Crystal, Symmetry, Case, Theory, Remark, ΔE_sub [eV]
Al₅InP₆, C222, "substitutional S impurity at the P site (S_P) (next to 3 Al and 1 In), 1 in 12", r2SCAN, -, 0.4
2H-niobium disulfide, -, "substitutional Sb impurity at the Nb site (Sb_Nb), 1 in 8", r2SCAN+D3(BJ), -, 4.5
MgCu2SiS4, Pmn21, "Ti substituting for Cu, 1 in 8", optB88-vdW, doubtful: it includes the strain energy of another functional's geometry, 0.9
Ag5Se4, I4/m, "Sb substituting for Ag (6-fold site), 1 in 15", HSE06, doubtful: it includes the strain energy of another functional's geometry, -0.9
Zn₂Au₄YMg, R-3m, "substitutional Sc impurity at the Y site (Sc_Y), 1 in 4", r2SCAN, -, 0.5
ZrTa4, I4/m, "Nb substituting for Ta, 1 in 20", PET-MAD-S 1.6 (machine-learned potential), -, -0.1
full-Heusler AlCo₂Mn, -, "substitutional Fe impurity at the Al site (Fe_Al), 1 in 8", MACE-MPA-0 (machine-learned potential), -, 1.7
MnBa₂O₄, I4/mmm, "substitutional Cs impurity at the Ba site (Cs_Ba), 1 in 10", PBEsol, not the ground state, 4.1
L21 AlFeCo₂, -, "substitutional Sn impurity at the Fe site (Sn_Fe), 1 in 8", PET-OMat-S (machine-learned potential), -, 1.0
Ti6PtAu, Pm-3, "Pd substituting for Au, 1 in 4", HSE06, doubtful: it includes the strain energy of another functional's geometry, -0.1
Pt₃Sr₄P, Pmm2, "substitutional La impurity at the Sr site (La_Sr) (next to 4 P and 3 Pt), 1 in 16", r2SCAN, -, -0.5
Sc6Cu5Zn, Cmmm, "W substituting for Sc (next to 7 Cu, 6 Sc and 1 Zn), 1 in 18", r2SCAN, -, 2.4
Zr3Se2Te4, P-3m1, "Bi substituting for Zr (next to 6 Te), 1 in 12", HSE06+D3(BJ), -, 3.8
In4P2AsSb, I-42m, "S substituting for As, 1 in 4", revTPSS, doubtful: it includes the strain energy of another functional's geometry, 0.0
ilmenite-type MgGeO3, R-3, "Lu substituting for Mg, 1 in 8", MACE-MPA-0 (machine-learned potential), -, -1.6
Ag₃Au₂, I4/mmm, "substitutional Cd impurity at the Ag site (Cd_Ag) (next to 8 Ag and 4 Au), 1 in 15", SCAN+rVV10, doubtful: it includes the strain energy of another functional's geometry, -0.3
MoHfCN, P31m, "substitutional Bi impurity at the Mo site (Bi_Mo) (3-fold site), 1 in 9", HSE06, -, 2.3
In₂Na₂SiS₆, Cc, "substitutional Sb impurity at the S site (Sb_S) (site 1 of 6), 1 in 24", PET-OMat-S+D3(BJ) (machine-learned potential), -, 2.7
RhTiP, P31m, "substitutional Se impurity at the P site (Se_P) (next to 6 Rh and 3 Ti), 1 in 9", r2SCAN, -, 1.4
PtTe, R-3m, "substitutional Be impurity at the Pt site (Be_Pt), 1 in 14", r2SCAN, doubtful: it includes the strain energy of another functional's geometry, 1.4
Ba₂F₂BrI, P4mm, "substitutional S impurity at the Br site (S_Br), 1 in 4", r2SCAN+D3(BJ)-ATM, -, 2.8
SnHfSr₂O₆, P2₁/c, "substitutional Zr impurity at the Hf site (Zr_Hf), 1 in 4", r2SCAN, doubtful, 0.3
CdCaK₂Sb₂, P-4m2, "substitutional Bi impurity at the Cd site (Bi_Cd), 1 in 4", TM, doubtful: it includes the strain energy of another functional's geometry, 1.1
Cu₂RuTa, I4/mmm, "substitutional Co impurity at the Ru site (Co_Ru), 1 in 9", HSE06, doubtful: it includes the strain energy of another functional's geometry, 1.4
Cu2ZnSnO4, Pmm2, "In substituting for Cu (site 1 of 2), 1 in 8", rVV10, doubtful, -1.3
Y8PtGe3Te4, R-3m, "La substituting for Y (next to 3 Ge and 3 Te), 1 in 16", r2SCAN, -, 0.0
In₃CuCo, P3m1, "substitutional Sn impurity at the In site (Sn_In) (next to 3 Co and 3 Cu), 1 in 18", HSE06, -, 0.0
HgSnS₂, P-3m1, "substitutional Ge impurity at the Sn site (Ge_Sn), 1 in 9", PBEsol, -, 0.6
Al₈Co₄Sc, Immm, "substitutional Hg impurity at the Al site (Hg_Al) (next to 5 Al, 4 Co and 1 Sc), 1 in 16", HSE06, -, 1.4
akimotoite (MgSiO3), R-3, "Ir substituting for Si, 1 in 14", r2SCAN-L, doubtful: it includes the strain energy of another functional's geometry, 7.1
MgVGaO4, Imma, "Ni substituting for V, 1 in 4", WC, doubtful: it includes the strain energy of another functional's geometry, 3.1
AgCu2, P-3m1, "Cd substituting for Ag, 1 in 9", PBEsol, -, 0.0